Simulation summary

We ran HSE06 ΔSCF on r2SCAN+rVV10 geometries on a B atom (in a molecule with no bond to the surface; bonded to 3 O) of intact adsorbed B(OMe)3 on α-cristobalite SiO₂(101) with 4.9 Q³ silanols/nm² (coverage 0.61 per nm²) (remark: its lab check passed, but had no case like this) and found that its B 1s binding energy (referenced to the vacuum level of the adsorbate-free surface, calibrated to one measured line) is 198.56 eV.
We ran r2SCAN+rVV10//rev-vdW-DF2 on CH₃CHCH* → CH₃CCH* + H* on Al/Cu-terminated θ-CuAl₂(101) (remark: not checked against measurements) and found that its reaction energy relative to isolated adsorbed species, without coadsorbate interactions is 0.17 eV.
We ran RPBE ΔSCF on r2SCAN+rVV10 geometries on an O atom (bonded to H, and to Ti of the surface) of intact adsorbed OH on TiN(111) with a complete NH monolayer at the would-be N positions (coverage 1.08 per nm²) (remark: its lab check passed, but had no case like this; an idealized termination; a bond of the surface opens) and found that its O 1s binding energy (referenced to the Fermi level, calibrated to one measured line) is 532.20 eV.
We ran r2SCAN+rVV10//rev-vdW-DF2 on MoH2(EtCp)2 adsorbed on Mo(110) precovered with 1.7 (EtCp) per nm² (1.75 nm² cell) (remark: the same calculation in rev-vdW-DF2 missed its lab check on clean surfaces; an adsorbate's ring lies on the surface, and has nearly left its metal) and found that its ΔE_ads (negative for stable adsorption) is -4.41 eV.
When B in a subsurface interstitial site of stepped Ru(101̄5) (1.0 B atoms/nm², most stable site 2.15 to 4.3 Å deep) is calculated with rev-vdW-DF2, the wavenumber ν̃ of the lowest of three localised boron vibrations in a static lattice is 637 cm-1, the vibrational wavenumber of B in the frozen host (intermediate mode of three) is 690 cm-1 and the ν_max(B) (highest of 3 modes, fixed host) is 695 cm-1.
When a surface O atom (bonded to 2 H and 2 La; donating an H bond to F, donating an H bond to O; 0.2 Å above the adsorbate-free surface's top heavy atom) beside intact adsorbed MoF6 on hydroxylated hexagonal La2O3(0001), with 10.0 OH per nm² (coverage 0.83 per nm²) is calculated with r2SCAN ΔSCF on r2SCAN+rVV10 geometries (remark: its lab check passed, but had no case like this; one of several forms of this termination; the surface is metastable, as it has a lower form; a bond of the surface opens; a little less sure, as it converged slowly), the O 1s binding energy (referenced to the vacuum level of the adsorbate-free surface, calibrated to one measured line) is 536.43 eV.
When the band of the Hf-N stretch of N bonded to two C and Hf (mixed with the symmetric Hf-C stretch of CH bonded to two C and Hf; the lower in wavenumber of 2 such; one mode per cell) at the reacting site after the step HfCp(NMe2)3 → Hf(C5H5)(NMe2)2* + NMe2* on bare buckled-dimer Si(100)-p(2×2) surface (1.2 nm² cell) is calculated with GGA-PBEsol (remark: the product may have lower forms), the ⟨d⟩ of the stretching bonds is 2.024 Å.
When S substituting for C, plus added H, near the SiO₂/4H-SiC(112̄0) interface (2.2 Å into the 4H-SiC from interface 1) is calculated with HISS (remark: one site in one model; not checked against measurements), the reaction energy of defect passivation against molecular H₂, with the Fermi level half the band gap above the 4H-SiC valence band edge (positive if endothermic, negative if exothermic) is -0.57 eV.
When SiHCl2 adsorbed on Rh(100) is calculated with rev-vdW-DF2, the minimum adsorbate–surface Cl–Rh distance is 2.48 Å, the minimum adsorbate–surface Si–Rh distance is 2.27 Å, the Cl–Si bond distance in the adsorbate is 2.24 Å and the Si–H bond distance in the adsorbate is 1.49 Å.
When an N atom (bonded to 5 Ti at 2.09 to 2.21 Å and 1 Hf at 2.16 Å; 3.0 Å from the defect's centre; in the electrode's outer plane) at F on N's site (in the electrode's outer plane) in a stack of monoclinic HfO2(010) between TiN(001) electrodes is calculated with r2SCAN ΔSCF (remark: atoms' shifts narrowly missed their lab check; one small model of the interface; the stack has a lower, rebuilt form), the defect-induced shift in the N 1s binding energy of the same atom is 0.20 eV.
We ran HSE06-D3(BJ) on r2SCAN+rVV10 geometries on a bilayer of GaSe-type Ga2SSe (Se-Ga-Ga-S from the bottom) on GaSe in AbbA CbbC stacking (sites lettered from the bottom, anions in capitals, strained to a common lattice) (remark: not checked against measurements) and found that its electrostatic potential jump from the vacuum below to the vacuum above is -214.6 mV.
We ran r2SCAN with half a core hole on an O atom (neighbours Ga at 1.83 Å (which has 4 O), In at 2.07 Å (6 O), In at 2.19 Å (5 O)) in amorphous mixed oxide of indium, gallium and zinc in the atomic proportions 2:3:1 (defect-free, quenched sample 6, 1 eV broadening, energy scale calibrated to ZnO's measured peak) (remark: not checked against measurements; a learned potential made the glass) and found that its O K-edge absorption cross section at the 1st of 4 peaks is 1.13 Mb, its O K-edge XANES peak height (absolute cross section, 2nd of 4 peaks) is 0.82 Mb, its O K-edge XANES peak cross-section (peak 3 of 4) is 0.69 Mb and its O K-edge NEXAFS peak height (absolute cross section, 4th of 4 peaks) is 0.58 Mb.